Simulation summary

| compound | space group | method | result |
|---|---|---|---|
| strontium copper tetrasilicate | P4/ncc | HSE06 | calculated lowest direct bandgap 5.38 eV |
| CeAgCl5 | C2/c | r2SCAN+rVV10 | average QTAIM charge of Ag 0.66 e; average QTAIM charge of Ce 2.20 e; average QTAIM charge of Cl -0.57 e |
| Ca6TiO8 | Fm-3m | HSE06 | calculated band gap 5.20 eV |
| La3RuGa3Ge2 | P-62m | r²SCAN | size of the Ru NMR quadrupolar coupling CQ 32.5 MHz; highest ν_NQR(Ru) 9.76 MHz; zz component of the Ga electric-field-gradient tensor in its principal axis system -10.7 ×10²¹ V/m²; Ga-site field-gradient asymmetry parameter 0.15; size of the Ga NMR quadrupolar coupling CQ 44.4 MHz; highest ν_NQR(Ga) 22.3 MHz |
| CuRuF7 | Imma | r2SCAN+U | E above hull 0.0 meV atom⁻¹; mass density 3.70 g/cm^3 |
| SrTaF6 | R-3m | r²SCAN | mean atomic volume 21.1 A^3/atom |
| HfNb(PO4)3 | R3c | r²SCAN | hole effective mass in the ab plane 6.3 m0; c-axis hole effective mass 5.9 m0 |
| V2Mn3Al3 | Immm | r²SCAN | ωp 3.08 eV; rms Fermi velocity ⟨v_F²⟩^(1/2) 3.36 ×10⁵ m/s; figure of merit ρ0λ 19.3 ×10⁻¹⁶ Ω m²; ωp,min 0.84 eV; ħω_p (max) 4.16 eV; product of resistivity and electron mean free path along the most favourable axis 11.9 ×10⁻¹⁶ Ω m² |